Simulation summary

formula & symmetry & system & method & total spin moment per cell [μ_B] & maximum spin magnetic moment on a single atom [μ_B] \\
\hline
monoclinic ordered Si$_{0.75}$Ge$_{0.25}$O$_2$ & C2 & neutral vacant Si site (VSi) (site 2 of 2), supercell of 48 atoms & PBEsol & 4 & 0.699 \\